Simulation summary

| Crystal | Space group | Functional | Result |
|---|---|---|---|
| La2MgGa | Cmcm | r2SCAN | interband ε2 (3 eV) 9.6; interband ε2 (5 eV) 7.3 |
| La4GeSe2S | Imma | r²SCAN+rVV10 | interband ε2 (3 eV) 5.3; interband ε2 (5 eV) 6.7 |
| Bi4CuTe7 | P-3m1 | r²SCAN+rVV10 | interband ε2 (0.5 eV) 33; interband ε2 (0.75 eV) 15; interband ε2 (1 eV) 7.9; interband ε2 (1.25 eV) 9.9; interband ε2 (1.5 eV) 20; interband ε2 (2 eV) 45 |
| W4Mo5Cr | P4/mmm | r2SCAN | interband ε2 (3 eV) 23; interband ε2 (5 eV) 22 |
| NbRuIrZn | F-43m | r2SCAN | interband ε2 (0.5 eV) 24; interband ε2 (0.75 eV) 22; interband ε2 (1 eV) 22; interband ε2 (1.25 eV) 25; interband ε2 (1.5 eV) 28; interband ε2 (2 eV) 30 |
| CuZn3Al12 | P4/mmm | r2SCAN | interband ε2 (3 eV) 9.7; interband ε2 (5 eV) 2.1 |
| Sr2HfRuO6 | Fm-3m | r2SCAN | interband ε2 (3 eV) 1.3; interband ε2 (5 eV) 0.67 |
| Cu3V4O12 | Im-3 | r²SCAN+U | interband ε2 (3 eV) 9.0; interband ε2 (5 eV) 5.0 |